DFT results

r2SCAN predicts that ZnPd5Sr4P6 [C2/m] has a magnetic moment of 0.00 μ_B/atom. r2SCANh gives Mg3SrGeN4 [Cm] a magnetic moment of 0.00 μ_B/atom. r2SCAN gives ZrMn6Ga2Sn4 [P6/mmm] a magnetic moment of 0.00 μ_B/atom. r2SCAN+U gives Nd2NiO4 [Cmce] (remark: 4f moments left out) a magnetic moment of 0.00 μ_B/atom.